Computed values

When a Pd1 Pt1 Si2(010) slab [P21/m] (5.3 Å thick film) is calculated with rev-vdW-DF2, the electron work function is 4.9 eV.

We ran GGA-PBE on a Mo1 N2 Ti1(10-10) slab [P-3m1] (7.4 Å thick film) and found that its electron work function is 4.3 eV.

We ran GGA-PBE on a (010) surface slab of Ta1 W1 (≈9-Å-thick layer, film plane {110} in the underlying cubic frame, outermost Ta exchanged for Ti) and found that its electron work function is 4.6 eV.

When the (10-10) surface of EuIn2Bi2 [P-3m1] (13.9 Å film) is calculated with GGA-PBEsol, the electron work function is 4.0 eV.

When an ordered Sc0.5In0.5N(10-10) slab [R-3m] (4.7 Å thick film) is calculated with SCAN, the electron work function is 4.6 eV.

When a B1 zirconium nitride(110) slab (9.6 Å thick film) is calculated with GGA-PBE, the electron work function is 2.8 eV. When ZrN (Fm-3m) is measured, the work function is 3.9 eV.

When the (001) surface of AuCuSn2 [Pnnm] (8.6 Å film) is calculated with GGA-PBEsol, the electron work function is 4.5 eV.

When a 2D form of Cu1 O2 Sn1 [P4mm] (1-layer) is calculated with rev-vdW-DF2 (remark: doubtful), the electron work function is 5.3 eV.